Computed values

formula  functional  remark  hole barrier from the lower sheet into the upper [eV]
2D heterostructure SnS2/BiOI  r2SCAN+rVV10 with HSE06 band edges  this method failed a lab check: barrier for holes  0.579